Computed values

* amorphous Al2O3 with 7.2 OH per nm², surface O atom (bonded to Al, and to C of the adsorbate; accepting an H bond from O; 0.7 Å below the adsorbate-free surface's top heavy atom) beside reacted MeCHO (bonded to the surface, from which H2O came loose), coverage 0.90 per nm²: r²SCAN on r²SCAN+rVV10 geometries (remark: one small patch, and a learned potential made the glass; the surface is metastable, as it has a lower form; other products may be lower) Bader charge of O (ground state) -1.35 e, Bader charge of O (with the core hole, counting its charge) -0.76 e
* polar Pca2_1 Hf₀.₅Zr₀.₅O₂(111) slab between the (0001) faces of two ruthenium electrodes shorted together, 6 cation planes thick, ordered alloy, hcp Ru strained to fit the film, abrupt single-domain model, polarization counted from cubic fluorite, with Ta in place of all the outermost cations and 1/2 O added for each outermost cation at its top interface, polarized away from the top interface, at the interface that the polarization points toward: r²SCAN+rVV10 (remark: not checked against measurements) distance from the film's outermost cations to the electrode's first plane 2.77 Å, buckling of the electrode's first plane 0.15 Å, Bader charge of the nearer half of the electrode -0.90 e/nm², mean Bader charge of the film's outermost O -1.27 e, greatest height of the film's O beyond its outermost cations 0.77 Å
* amorphous InGaZnO4 of low density (4.75 g/cm³), O atom (bonded to 1 In and 2 Ga at 1.83 to 2.11 Å), defect-free, quenched sample 7: r2SCAN (remark: such values missed their lab check; a learned potential made the glass) quadrupole coupling C_Q of ¹⁷O 5.80 MHz, field-gradient asymmetry η 0.20
* pristine Cu(111), one impact of a neutral 25 eV H atom, 0° off-normal, 0 K slab, initial line of flight 0.71 and 1.90 Å from two Cu atoms of the top layer, depth z positive into the slab from the outermost host atom: r²SCAN molecular dynamics (remark: one trajectory, not a mean; leaves out the loss to the electrons, which may be larger) distance from the projectile to its nearest atom (at 0.1 fs) 2.85 Å, distance from the projectile to its nearest atom (at 1 fs) 2.25 Å, distance from the projectile to its nearest atom (at 1.9 fs) 1.66 Å, distance from the projectile to its nearest atom (at 2.8 fs) 1.13 Å, distance from the projectile to its nearest atom (at 3.8 fs) 0.88 Å, distance from the projectile to its nearest atom (at 4.8 fs) 1.29 Å
* free-standing HfO₂ slab (parent phase: polar orthorhombic Pca21, orientation: (010), cation layers: 6), polarization along c, HCl adsorbed on both sides, 1 per side per 26 Å² surface cell: r²SCAN+rVV10 (remark: not checked against measurements; sensitive to the arrangement of H; the k-mesh can miss a band edge) ionisation energy (mean of both faces) 8.18 eV, electron affinity (mean of both faces) 3.63 eV, calculated band gap (counting any surface states) 4.5 eV
* amorphous In-Ga-Zn oxide (In:Ga:Zn = 1:2:1), In atom (neighbours O at 2.13, 2.13, 2.14, 2.16, 2.22 and 2.44 Å; nearest metal Zn at 3.02 Å; 3.61 Å from the defect) at an O vacancy (charge +1; the missing O was bonded to 3 Ga; nearest metals Ga at 1.8 Å, Ga at 1.9 Å, Ga at 2.1 Å, Zn at 2.7 Å and Ga at 3.6 Å): r2SCAN (remark: not checked against measurements; a learned potential made the glass; this method's Ga and In couplings were 30 to 70% too small in two measured radicals; the isotropic part lacks core polarization; this form is never the stable one in HSE06) isotropic ¹¹⁵In hyperfine coupling 48.3 MHz, principal ¹¹⁵In hyperfine value (smallest in size) 45.7 MHz, principal ¹¹⁵In hyperfine value (middle in size) 46.2 MHz, principal ¹¹⁵In hyperfine value (largest in size) 53.0 MHz
* gaseous InOF, name: fluorooxoindium: r²SCAN-D4//ωB97X-D3(BJ) (remark: not checked against measurements) vertical ionization energy 9.98 eV, adiabatic ionization energy 9.76 eV, vertical electron affinity 1.14 eV, adiabatic electron affinity 2.09 eV, anion vertical detachment energy 2.99 eV
* O-precovered Ru(0001) (0.25 ML, hcp sites, 2×2), C atom (bonded to H and 2 C; one of 3 alike) of intact adsorbed pyridine, adsorbate coverage of 0.99 per nm²: PBEsol ΔSCF on r²SCAN+rVV10 geometries (remark: its lab check passed, but had no case like this) core-level C 1s binding energy (from the Fermi level, calibrated to one measured line) 284.72 eV
* HBr on the bare (110) surface of rutile TiO₂, coverage 0.87 per nm², reacted: split into Br (on Ti) and H (on O), 1 Br-H bond opened: RPBE-D3//r²SCAN+rVV10 (remark: not checked against measurements; depends on the slab's thickness) reactive adsorption energy from the gas (negative if exothermic) -1.36 eV
* dissociative electron attachment to gas-phase HfClBr yielding HfBr⁻ + Cl: PBE0-D3(BJ)//ωB97X-D3(BJ) (remark: not checked against measurements) thermochemical threshold energy at 0 K 4.58 eV
* Σ5 (310)[001] symmetric tilt grain boundary in bcc Ta: r2SCAN (remark: may depend on the cell's size) radius of the largest interstitial hole, to the nearest nucleus 2.14 Å
* gas-phase reaction AlCl2(dmp) → AlCl2 + dmp, dmp: 3-dimethylaminopropyl: PBE0-D3(BJ) (remark: not checked against measurements) bond dissociation enthalpy at 298 K 449.9 kJ/mol, reaction entropy at 298 K and 1 bar 220 J/(mol K)
* gas-phase dissociation ZnMe(OtBu)⁻ → Zn(OtBu)⁻ + CH3: ωB97M-V//ωB97X-D3(BJ) (remark: not checked against measurements; the ion is at best metastable) dissociation energy at 0 K 1.34 eV
* surface Si vacancy on Lu/Si-terminated LuSi(001) (CrB structure), unreconstructed surface: PBEsol + transition-state theory with r²SCAN vibrations (remark: the same calculation in r2SCAN missed its lab check on pure metals' adatoms; this ideal face wouldn't be stable in equilibrium) log10 of the defect's own diffusion coefficient in cm²/s at 300 °C (across [100]) -20.1, log10 of the surface mass-transport diffusivity δD in cm³/s at 100 °C (across [100], stoichiometric crystal) -51.8, log10 of the surface mass-transport diffusivity δD in cm³/s at 300 °C (across [100], stoichiometric crystal) -36.8, log10 of the surface mass-transport diffusivity δD in cm³/s at 400 °C (across [100], stoichiometric crystal) -32.6
* wz-AlN with a cation-site Sc concentration of 29.2%, stress-free, Al₃₄Sc₁₄N₄₈ SQS supercell, one configuration, monodomain: PBEsol piezoelectric constant e33 2.45 C/m², piezoelectric constant e31 -0.76 C/m², piezoelectric constant e15 -0.27 C/m², piezoelectric constant e31,f of a clamped film -2.28 C/m²
* amorphous In-Zn oxide (In:Zn = 1:5), O atom (bonded to 3 In and 1 Zn; 3.51 Å from the defect) at an O vacancy (charge 0; the missing O was bonded to 1 In and 3 Zn; nearest metals Zn at 1.6 Å, Zn at 1.7 Å, In at 2.2 Å, Zn at 2.6 Å and Zn at 3.1 Å): HSE06 on r²SCAN geometries (remark: such values missed their lab check; a learned potential made the glass) quadrupole coupling C_Q of ¹⁷O 3.28 MHz
* wurtzite gallium nitride in P6₃mc, interstitial tungsten (Wᵢ), most stable configuration of each charge state: r2SCAN (remark: not checked against measurements) transition level above valence band (+4/+3) 0.34 eV, pressure coefficient of the transition level's height above the valence band (+4/+3) -10 meV/GPa, pressure coefficient of the transition level's depth below the conduction band (+4/+3) 46 meV/GPa
* aqueous cleavage of the Si-O bond of SiF3-OPO(OH)2 (a cluster model of phosphosilicate glass) by F⁻, associative attack at 1 molar etchant, with 3 more water molecules included explicitly: r²SCAN-D4/SMD//B3LYP-D4 (remark: this method missed its lab check) Gibbs energy of the fourth transition state relative to the separated reactants (Si-O breaks and 2 H transfers, 25 °C) -67.9 kJ/mol, Gibbs energy of the product complex relative to the separated reactants (25 °C) -90.3 kJ/mol
* sodium–barium neutral-atom pair in isolation, lowest-energy electronic solution found, head-on encounter, energy as ECM: scalar-relativistic MP2 (remark: not checked against measurements) distance of closest approach (at 1 eV) 2.814 Å, distance of closest approach (at 10 eV) 1.766 Å, distance of closest approach (at 30 eV) 1.397 Å, distance of closest approach (at 100 eV) 1.026 Å, distance of closest approach (at 300 eV) 0.771 Å, distance of closest approach (at 1000 eV) 0.527 Å
* polar o-phase of ZrO₂ (Pca2₁), (001) film, -1% epitaxial strain: G0W0@r²SCAN on r²SCAN+rVV10 geometries (remark: not checked against measurements) calculated band gap 5.8 eV
* dissociation step CHCHCHCC(a) → CHCHCH(a) + C2(a) on the Si-terminated CoSi₂(111) slab with extra Si preadsorbed at an areal density of 16.1 nm⁻², A = 1.12 nm²: harmonic transition-state theory on RPBE//rev-vdW-DF2 (remark: the surface itself rearranges; the products may have a lower form, or attract) log10 of the backward rate constant in s⁻¹ (300 °C, per site at unit coverages) 8.0
* the Σ75 (7-51)[11-2] symmetric tilt grain boundary in fcc Au: r2SCAN (remark: not checked against measurements; a lower structure may exist; may depend on the cell's size; the boundary is a wide layer) work of separation to the crystal's plain, relaxed faces 1.84 J/m²
* Ge-doped t-Hf₀.₅Zr₀.₅O₂ (P42/nmc, 6.25% Ge on cation sites), unstressed, disorder represented by a single Hf₁₅Zr₁₅Ge₂O₆₄ quasirandom cell: LDA (remark: not checked against measurements) shortest edge of the pseudocubic cell 5.006 Å, middle edge of the pseudocubic cell 5.018 Å, longest edge of the pseudocubic cell 5.103 Å
* O-covered Ir(111) (0.25 ML, fcc sites, 2×2), Se atom (bonded to 2 H, and to Ir of the surface) of intact adsorbed H2Se, adsorbate coverage of 0.98 per nm²: r²SCAN ΔSCF on r²SCAN+rVV10 geometries (remark: not checked against measurements) core-level Se 3d5/2 binding-energy shift (relative to Se bonded to 2 H in gaseous H2Se, after adding the adsorbate-free surface's work function) -0.69 eV, initial-state part of the Se 3d5/2 shift (relative to Se bonded to 2 H in gaseous H2Se, after adding the adsorbate-free surface's work function) 2.54 eV, final-state (screening) part of the Se 3d5/2 shift (relative to Se bonded to 2 H in gaseous H2Se, after adding the adsorbate-free surface's work function) -3.23 eV
* a-GaZnO (Ga:Zn = 1:1), O atom (bonded to 1 Ga and 3 Zn; 3.60 Å from the defect) at interstitial H (charge +1; as a hydroxyl; nearest metals Zn at 2.4 Å, Zn at 2.4 Å, Zn at 2.5 Å, Ga at 2.6 Å and Ga at 2.7 Å): LAK on r²SCAN geometries (remark: such values missed their lab check; a learned potential made the glass; includes a lasting rearrangement of the glass) quadrupole coupling C_Q of ¹⁷O 1.65 MHz
* adsorbed cyclic C(CH₂CH₃)CH₂CH₂CH₂CH on the NiAl(110) surface exposing both Al and Ni: detailed balance with unit sticking on optB88-vdW//rev-vdW-DF2 (remark: the same calculation in rev-vdW-DF2 missed its lab check on binding energies) log10 of the desorption rate constant in s⁻¹ (200 °C) 8.6, log10 of the desorption rate constant in s⁻¹ (300 °C) 10.0, log10 of the desorption rate constant in s⁻¹ (400 °C) 10.9
* InAl₇N₈ in Cm, interstitial chromium (Crᵢ), ordered phase of the alloy: HSE06 distance from the Cr atom to its nearest neighbour, N (charge +3) 1.98 Å, distance from the Cr atom to its nearest neighbour, N (charge +2) 2.06 Å, distance from the Cr atom to its nearest neighbour, N (charge +1) 1.97 Å
* a-InGaZnO (In:Ga:Zn = 2:1:2), In atom (neighbours O at 2.10, 2.19, 2.22, 2.27 and 2.28 Å; H at 1.89 Å; nearest metal In at 3.24 Å; 1.89 Å from the defect) at an O vacancy holding two H (charge 0; as two H on metals; the missing O was bonded to 2 In and 2 Zn; nearest metals In at 2.2 Å, In at 2.2 Å, Zn at 2.6 Å, Zn at 3.1 Å and In at 3.7 Å): r²SCAN ΔSCF (remark: not checked against measurements; a learned potential made the glass) core-level In 3d binding-energy shift (relative to its element's mean in the defect-free film) -0.08 eV
* diamond cubic Si in Fd-3m, interstitial C, with the pure elements as reservoirs: r²SCAN with HSE06 band edges (remark: a lower state may be missing; not checked against measurements) formation energy with Fermi level in mid gap 3.71 eV, most stable charge with Fermi level in mid gap 0.00 e
* a-InGaZnO (In:Ga:Zn = 2:2:1), O atom (bonded to 1 In, 2 Ga and 1 Zn at 1.82 to 2.31 Å), defect-free quenched configuration #6: HSE06 on r²SCAN geometries (remark: such values missed their lab check; a learned potential made the glass; the sign means little, as η is near 1) quadrupole coupling C_Q of ¹⁷O 2.53 MHz
* bare RuO₂ film surface, (110) orientation, reaction HfCl4 → HfCl3* + Cl* (dissociative adsorption), surface supercell of 1.18 nm²: RPBE//r²SCAN+rVV10 (remark: r2SCAN+rVV10 missed its lab check on barriers; a higher saddle may lie on the way; its electronic state is in doubt; r2SCAN+rVV10's magnetism here may be an artefact) activation barrier (from the adsorbed state) 0.17 eV, transition-state energy (relative to the separated reactants) -0.92 eV, reverse barrier 0.05 eV
* fragmentation of an isolated GeH₂(CO) molecule into GeH₂⁻ and CO upon electron attachment: r²SCAN-D4//ωB97X-D3(BJ) (remark: not checked against measurements) thermochemical threshold energy at 0 K -0.24 eV